Within HSE, a defect pair of a fluorine-on-oxygen substitution and a silicon-on-hafnium substitution in ferroelectric orthorhombic HfO2 (charge 0, spin 1/2, on the O site with 3 Hf at a mean 2.10 Å, about C1 symmetry, nucleus: F with 2 Hf at 2.07 to 2.17 Å, part of the defect, 2.63 Å from the atom with the most spin) (remark: this charge is never the stable one; the electron may be partly the host's own; in a test radical the isotropic part was over 25% off the all-electron value) is found to have an isotropic ¹⁹F hyperfine coupling a of 241 MHz and an axial ¹⁹F hyperfine coupling b (A∥ = a + 2b) of 29.2 MHz.